DFT results

Formula & Case & Method & Remark & Result \\
\hline
non-crystalline HfO2 with 6.7 surface OH groups per square nanometer & reaction O-H* + Hf(MeCp)2Me(OMe) → O-Hf(MeCp)2Me* + MeOH (Hf(MeCp)2Me(OMe) = methoxo(methyl)bis(methylcyclopentadienyl)hafnium) at a full inhibitor layer of (dimethylamino)trimethylsilane (bound by SiMe3(NMe2) + H* → SiC3H9* + C2H7N; 2.5 per nm²), less one molecule per cell,, 1.19 nm² supercell, gas pressure 10 Pa & transition-state theory on ωB97M-V//r²SCAN+rVV10 & not checked against measurements; one patch of a glass that a learned potential made; with estimated vibrations & log10 of the rate constant from the adsorbed state in s⁻¹ at 250 °C -6.3 \\
beta-silicon nitride & N-site As (As_{N}), charge +1, spin 1/2, on the N site with 3 Si at a mean 1.73 Å, about C3h symmetry, nucleus: N with 3 Si at 1.77 Å, 2.79 Å from the atom with the most spin, mean of 2 alike & r²SCAN on HSE06 geometries & this charge is never the stable one & ¹⁴N quadrupole coupling constant e²qQ/h -1.80 MHz; net spin within the atom's Voronoi cell 0.122 electrons \\